Calculated properties

compound  symmetry  system  functional  remark  result
α-cristobalite SiO2(101) with 4.9 single silanols per nm²  -  gain peak (mostly the O-H stretch of OH bonded to Si) in the infrared difference spectrum (after less before, reacting groups only, field normal to the surface, 20 cm-1 line width) of the step O-Hf(C5H5)2Cl* + H2O → O-Hf(C5H5)2(OH)* + HCl (earlier: HfCp2Cl2 binds at O-H and loses Cl as HCl), 1.6 nm² cell  r2SCAN+rVV10  not checked against measurements; the product may have lower forms  IR intensity gained per cell (single-line equivalent at equal height) 38 km/mol
hexagonal La2O3  P-3m1  Cr on La's site, net spin 1 μB at charge +4 and 0 μB at charge +3  DD-r2SCAN  an unsure charge correction; such values missed their lab check  free-to-bound emission linewidth at 0 K (electron capture in charge state +4) 0.46 eV
amorphous phase of In-Ga-Zn-O with 2:1:2 cation stoichiometry  -  O atom (bonded to 2 In and 2 Zn; 2.67 Å from the defect) at an O vacancy (charge 0; the missing O was bonded to 2 In and 1 Zn; nearest metals In at 1.9 Å, Zn at 2.3 Å, Zn at 2.6 Å, In at 2.7 Å and Zn at 3.2 Å)  r²SCAN  not checked against measurements; a learned potential made the glass; it may ionize in a larger cell; with the core hole its sign may differ  O 1s XPS binding energy shift (initial-state approximation) referenced to the mean of all O sites in the defect-free film -0.13 eV; ΔEB(O 1s, initial state) with respect to the same site in the defect-free cell 0.03 eV
reaction AlH3(N(CH3)3)* → AlH2(N(CH3)3)* + H* on Al/Ni-terminated NiAl(110) precovered with 3.2 PF3 per nm²  -  supercell area of 0.94 nm²  harmonic transition-state theory on r2SCAN+rVV10//rev-vdW-DF2  the same calculation in rev-vdW-DF2 missed its lab check on clean surfaces' barriers; may be too fast, as any rise to the separated fragments isn't counted  log10(k1/s⁻¹), forward step, T = 200 °C 13.0; log10(k1/s⁻¹), forward step, T = 300 °C 13.0; log10(k1/s⁻¹), forward step, T = 400 °C 13.0; common logarithm of the reaction probability per surface collision from the gas phase at 300 °C, layer blocking not included 0.0
ZnO(10-10) (wurtzite), hydroxylated, with 3.0 terminal OH/nm², 3.0 bridging OH/nm² and 3.0 H2O/nm²  -  N atom (in C8H24N4Ta; bonded to 2 C and Ta; one of 4 alike) of the adsorbed product of the step O-H* + Ta(NMe2)5 → O-Ta(NMe2)4* + HNMe2, coverage = 0.75/nm2  HSE06 ΔSCF on r2SCAN+rVV10 geometries  its lab check passed, but had no case like this; the product may have lower forms  binding energy Eb of the nitrogen 1s level with respect to the vacuum level of the surface without adsorbates (calibrated to one measured line) 402.31 eV
AlN, layered hexagonal, buckling suppressed by constraint, cation-site dopants Li (12.5%) and Hf (25%)  -  cell and ions relaxed to zero stress, single Al30Hf12Li6N48 SQS cell  PBEsol  not checked against measurements  relative energy (wurtzite phase = 0) 8.1 meV per formula unit
amorphous phase of In-Ga-Zn-O with 2:1:3 cation stoichiometry  -  O atom (bonded to 2 In and 1 Zn; 1.63 Å from the defect) at interstitial H (charge -1; as a hydroxyl; nearest metals Ga at 2.3 Å, In at 2.7 Å, Zn at 2.7 Å, In at 2.9 Å and In at 3.0 Å)  r²SCAN  such values missed their lab check; a learned potential made the glass; the structure isn't a minimum in HSE06; it may ionize in a larger cell; metals trap two of the electrons, and in HSE06 such forms are almost never as stable as charge +1  ¹⁷O quadrupolar coupling constant C_Q 3.34 MHz; EFG tensor asymmetry 0.84
hydroxylated HfO2(-111) of the monoclinic phase, with 2.3 terminal and 2.3 bridging OH groups per nm²  -  reaction O-AlEt2* + H2O → O-AlEt(OH)* + C2H6 (co-reactant's ligand exchange; following O-H* + AlEt3 → O-AlEt2* + C2H6; the grafted Al is bonded to one O and one OH of the surface), cell area 1.31 nm²  transition-state theory on HSE06-D3(BJ)//r2SCAN+rVV10  r2SCAN+rVV10 missed its lab check on barriers; a higher saddle may lie on the way; the barrier may be largely the molecule's release from another site  decadic logarithm of the rate of passage over the barrier (s⁻¹ per empty site) starting from gas at 1 Torr and 400 °C 3.7; lg(k/s⁻¹) for passage over the barrier from the adsorbed state at 100 °C -1.1; lg(k/s⁻¹) for passage over the barrier from the adsorbed state at 200 °C 1.8; lg(k/s⁻¹) for passage over the barrier from the adsorbed state at 300 °C 3.7; lg(k/s⁻¹) for passage over the barrier from the adsorbed state at 400 °C 5.1
the gas-phase abstraction Ru(cod)(CO)3 + CH3 → Ru(cyclo[CH2CH2CHCHCH2CHCHCH])(CO)3 + CH4  -  cod: 1,5-cyclooctadiene  PW6B95-D3(BJ)//ωB97X-D3(BJ)  the same calculation in ωB97M-V missed its lab check on activation energies  enthalpy of the doublet transition state relative to the separated reactants at 298 K 20.0 kJ/mol
bare m-ZrO2(001) surface  -  ordered monolayer of the phosphonic acid C6H7O3P (R-PO(OH)2 → RPO3H* + H*, R = phenyl, H* on a surface anion), 3.73 molecules per square nanometre, with 1 in the computational cell  r2SCAN+rVV10 on rev-vdW-DF2 geometries  this kind of calculation missed its lab check; such changes were mostly too negative; the surface may rebuild to a lower form; includes a rearrangement of the surface  work function shift relative to the uncoated surface, from the vacuum potential step in the absence of band bending -1.46 eV
(111) face of bare silver  -  ordered monolayer of the phosphonic acid C2H7O3P (R-PO(OH)2 → RPO3H* + ½ H2, R = ethyl), 3.97 molecules per square nanometre, with 2 in the computational cell  r2SCAN+rVV10 on rev-vdW-DF2 geometries  this kind of calculation missed its lab check; such changes were mostly too negative  ΔWF upon coating -0.59 eV
gaseous Ru(C6H6)(cod)  -  name: (benzene)(1,5-cyclooctadiene)ruthenium  binary-encounter-Bethe (BEB) theory on G0W0 levels//ωB97X-D3(BJ)  not checked against measurements  k_ion (Maxwellian electrons, kBT = 2 eV) 3.3e-15 m³/s; k_ion (Maxwellian electrons, kBT = 3 eV) 1.8e-14 m³/s; k_ion (Maxwellian electrons, kBT = 5 eV) 8.6e-14 m³/s; k_ion (Maxwellian electrons, kBT = 10 eV) 3.7e-13 m³/s
the gas-phase ion-pair formation e⁻ + Ni(dmae)2 → Ni(dmae)⁻ + dmae⁺ (rearranged) + e⁻  -  dmae: 2-dimethylaminoethoxo  ωB97M-V//ωB97X-D3(BJ)  not checked against measurements; a ground state's spin is unsure  thermodynamic threshold energy at 0 K 8.90 eV
SnF4(001) facet  -  reaction Sn* + F* + CH3SH(g) → Sn(SCH3)* + HF(g) at a top Sn atom (originally bonded to 6 F), 1.65 nm² supercell  r2SCAN+rVV10  not checked against measurements  ligand uptake energy (negative = exothermic) -0.44 eV
amorphous InGaZnO4 (a-InGaZnO4)  -  In atom (with a share of the trapped electrons; neighbours O at 2.09, 2.15, 2.19 and 2.45 Å; nearest metal Zn at 2.65 Å; 1.82 Å from the defect) at an O vacancy holding one H (charge -1; as H on metal; the missing O was bonded to 2 In, 1 Ga and 1 Zn; nearest metals In at 1.8 Å, Zn at 1.9 Å, Ga at 2.3 Å, In at 2.6 Å and Zn at 3.0 Å)  r2SCAN ΔSCF  not checked against measurements; a learned potential made the glass; it may ionize in a larger cell; metals trap two of the electrons, and in HSE06 such forms are almost never as stable as charge +1; without the cell's charged background, about 0.2 eV higher per unit of positive charge  In 3d binding energy relative to the average for indium in the defect-free film -1.19 eV
the sublimation 1/2 Os2(C5H4Me)2(CO)4(s) → OsC8H7O2(g)  -  molecular crystal, space group P21/c, 2 formula units per primitive cell, hypothetical packing copied from the Ru analogue  rev-vdW-DF2  this method missed its lab check on differences between like compounds  zero-point contribution to ΔH_sub -4.5 kJ/mol
uncoated RuAl(110) substrate  -  ordered monolayer of the sulfonic acid C10H5F17O3S (R-SO3H → RSO3* + ½ H2, R = 1H,1H,2H,2H-perfluorodecyl), 2.66 molecules per square nanometre, with 1 in the computational cell  rev-vdW-DF2  this kind of calculation missed its lab check; r2SCAN+rVV10's magnetism here may be an artefact; such tilts were far too large  tail tilt angle θ from the surface normal 51 °
amorphous phase of In-Ga-Zn-O with 3:2:1 cation stoichiometry  -  O atom (of those within 4 Å) whose 1s level changes most at an O vacancy holding one H (charge +1)  LAK on r2SCAN geometries  such values missed their lab check; a learned potential made the glass; some sites include a lasting rearrangement of the glass  mean magnitude of the ¹⁷O quadrupolar coupling constant C_Q over the 5 sites coordinated by 3 In and 1 Ga 2.36 MHz; mean magnitude of the ¹⁷O quadrupolar coupling constant C_Q over the 3 sites coordinated by 1 In and 2 Ga 4.36 MHz; ⟨abs(C_Q)⟩ of ¹⁷O over 3 sites bonded to 1 In, 2 Ga and 1 Zn 2.09 MHz
amorphous Ga-Zn-O with Ga:Zn = 1:2  -  O atom (neighbours Ga at 1.89 Å (which has 3 O), Zn at 1.99 Å (4 O), Zn at 2.03 Å (5 O), Zn at 2.22 Å (4 O); 3.15 Å from the defect) at an O vacancy (charge +1; the missing O was bonded to 2 Ga and 1 Zn; nearest metals Zn at 1.4 Å, Ga at 2.1 Å, Ga at 2.5 Å, Ga at 2.7 Å and Ga at 3.3 Å)  LAK on r2SCAN geometries  a learned potential made the glass; this form is never the stable one in HSE06  s-like net spin within the atom's PAW radius 0.006 electrons; on-site p spin magnetisation within the PAW radius 0.075 electrons
N vacancy near the SiO2/GaN interface, polar faces of GaN  -  in the GaN, 5.9 Å away from interface 2 with SiO2, nitrogen face (000-1)  r²SCAN  one site in one model; shallow levels aren't counted  sole stable charge state within the GaN band gap 1 e
amorphous phase of In-Ga-Zn-O with 1:4:1 cation stoichiometry  -  In atom (neighbours O at 2.13, 2.16, 2.20, 2.21, 2.21 and 2.25 Å; nearest metal Zn at 3.03 Å; 6.15 Å from the defect) at an O vacancy holding one H (charge 0; as H on metal; the missing O was bonded to 1 In and 2 Ga; nearest metals Ga at 1.7 Å, Ga at 2.1 Å, In at 3.0 Å, Ga at 3.2 Å and Ga at 3.3 Å)  LAK on r2SCAN geometries  not checked against measurements; a learned potential made the glass; it may ionize in a larger cell; the isotropic part lacks core polarization; this form is never the stable one in HSE06  isotropic hyperfine interaction with the indium-115 nucleus 101 MHz; ¹¹⁵In hyperfine coupling tensor principal component (smallest in magnitude) 99.0 MHz; ¹¹⁵In hyperfine coupling tensor principal component (intermediate in magnitude) 99.0 MHz; principal ¹¹⁵In hyperfine coupling constant of greatest magnitude 103 MHz
amorphous In-Ga-O with In:Ga = 1:1  -  O atom (bonded to 2 In and 1 Ga; 2.61 Å from the defect) at an O vacancy (charge 0; the missing O was bonded to 1 In and 2 Ga; nearest metals Ga at 1.5 Å, In at 1.6 Å, Ga at 2.6 Å, Ga at 3.3 Å and In at 3.4 Å)  HSE06 on r2SCAN geometries  such values missed their lab check; a learned potential made the glass  ¹⁷O quadrupolar coupling constant C_Q 4.76 MHz
amorphous In-Ga oxide (In:Ga = 1:2)  -  O atom (of a hydroxyl; neighbours Ga at 1.95 Å (which has 5 O), Ga at 2.06 Å (5 O), In at 2.39 Å (6 O); H at 0.973 Å; 0.97 Å from the defect) at interstitial H (charge +1; as a hydroxyl; nearest metals Ga at 2.3 Å, Ga at 2.4 Å, In at 2.8 Å, Ga at 3.0 Å and Ga at 3.0 Å)  LAK with a full core hole on r2SCAN geometries  such values missed their lab check; a learned potential made the glass  ΔE_onset (O K-edge XAS, relative to the same atom without the defect) 1.87 eV; centre-of-gravity shift of the O K-edge absorption spectrum with respect to the same atom in the defect-free cell 0.57 eV
hafnium disilicide  Cmcm  free-standing (110) slab, 1.89 nm thick,, 32 atomic planes thick, silicon outermost on each side, initially 0.38 Å from the silicon plane beneath, conduction along [1-10] at 300 K  PBEsol + non-self-consistent spin-orbit coupling on rescaled r2SCAN geometries  not checked against measurements  ballistic-limit G/W 3.89 G₀/nm; ballistic conductance per unit cross-sectional area 0.160 ×10¹⁵ S/m²; Sharvin conductance per unit area relative to the bulk value 0.632; σ/σ_bulk (same constant τ) 0.352